DFT results

According to HSE06, HfTaB4 (space group No. 191) (cell parameters taken from HfZrB4) has a calculated band-gap energy of 0.00 eV.
According to r2SCAN, Sc4SSe5 (space group No. 12) has a ΔHf of -1.94 eV per atom.